Calculated properties

A (11-20)-cut slab of ordered Ba0.5Sr0.5F (about 9 Å thick (on the ordered crystal's own axes), with Mg for the outermost Ba) was studied in r²SCAN, where its electron work function equals 2.47 eV. The (0001) surface of Fe2Co2Al (R-3m) (4.1 Å film) was studied in GGA-PBEsol, where its electron work function equals 3.99 eV. Within TM, the (10-11) surface of RuPt (R-3m) (9.3 Å film) is found to have an electron work function of 5.27 eV. Within r²SCAN, the (110) surface of GdAg2 (I4/mmm) (13.0 Å film) is found to have an electron work function of 3.51 eV. The (10-10) surface of HfNi3Ge2 (P63/mmc) (10.5 Å film) was studied in r²SCAN, where its electron work function equals 4.75 eV. The (10-10) surface of LaRhIn (P-62m) (6.5 Å film) was studied in HSE, where its electron work function equals 2.79 eV. Within HSE, the (100) surface of TiRhPtZn (I-4m2) (6.0 Å film) is found to have an electron work function of 4.47 eV. Within HISS, a sheet of TaSn3S6Se2 (Pm) (2 layers) (remark: doubtful) is found to have an electron work function of 5.47 eV. Within AM05, the (010) surface of LaPd8In2 (P-1) (6.2 Å film) is found to have an electron work function of 4.38 eV. Within GGA-PBEsol, the (010) surface of MoCoGe4 (Pmc21) (16.1 Å film) (remark: doubtful: the cells may differ in a second way, such as a distortion that only some of them made, so their differences needn't come from the stated change) is found to have an electron work function of 4.37 eV. The (100) surface of RhPd4Ni4 (I4/mmm) (7.9 Å film) was studied in GGA-PBEsol, where its electron work function equals 4.76 eV. Within r²SCAN, the (101) surface of HfMnAu4 (P4/mmm) (9.6 Å film) is found to have an electron work function of 4.77 eV. Within r2SCAN+D3(BJ), the (11-20) surface of TiV2C2 (R-3m) (8.8 Å film) is found to have an electron work function of 3.51 eV. The (11-20) surface of Mg2Ag3In (P-3m1) (9.4 Å film) was studied in SCAN+rVV10, where its electron work function equals 4.21 eV. The (100) surface of LaCuAuGe2 (I-4m2) (8.5 Å film) was studied in GGA-PBEsol, where its electron work function equals 3.98 eV. A (110) film of TiNiGe (about 8 Å thick (on the ordered crystal's own axes), with Sn for the outermost Ge) was studied in r²SCAN, where its electron work function equals 4.62 eV.